| compound | space group | system | method | remark | result |
|---|---|---|---|---|---|
| BaCd2Ge2Li2 | R-3m, #166 | (10-11) face, 7.8 Å slab | PET-MAD-S 1.6 (machine-learned potential) | - | E_surf 0.73 J/m^2 |
| SnTa5 | - | (010) film, t_film ≈ 14 Å, surface ∥ parent {110}_cubic | DFT (PBEsol) | - | workfunction 5.05 eV |
| B2C2Y | P4/mbm, #127 | B_i^×, 40-site supercell | DFT (r2SCAN) | - | maximum change in position of a host atom 0.170 Å |
| CoFe2O9Sr3 | P-3m1, #164 | La_Sr (site 1 of 2), 1 out of 9 | WC | - | mean density of states in a window of roughly ±0.4 eV centred on EF 0.324 states/eV per atom; degree of spin polarisation around EF -47.40 %; net spin magnetic moment per cell 27.89 μB; maximum local spin moment 2.779 μB |
| CdTe | Pbca | (010) surface, 13.8 Å film | hybrid DFT (HSE06) | - | E_surf 0.15 J/m^2 |
| Ruddlesden-Popper Sr3Fe2O6 | I4/mmm | (101) surface, 7.5 Å film | hybrid DFT (HSE06) | not the ground state | net spin moment 0.91 μB per atom |
| ScPt3Ga3 | R-3 | (10-11) surface, 11.0 Å film | r²SCAN+rVV10 | - | workfunction 4.50 eV |
| Cd2ZrO4 | P4322 | - | hybrid DFT (HSE06) | - | calculated bandgap 3.37 eV |
| high-temperature BaO3Si | - | Sn_Si, 1 out of 8 | DFT (PBEsol) | - | energy of substitution 5.02 eV |
| GeNb2Ni2Si | Pmc2_1, #26 | (010) face, 21.3 Å slab | r²SCAN+rVV10 | - | mean density of states in a window of roughly ±0.2 eV centred on EF 0.697 states/eV per atom |
| As7In8Sb | R3, #146 | Se_As (site 2 of 3), 1 out of 14 | r²SCAN+SOC | doubtful: it includes the strain energy of another functional's geometry | energy of substitution -0.17 eV |
| Ca2Ge3Pd6 | P-62m, #189 | (10-10) face, 6.3 Å slab | hybrid DFT (HSE06) | - | mean density of states in a window of roughly ±0.2 eV centred on EF 0.336 states/eV per atom |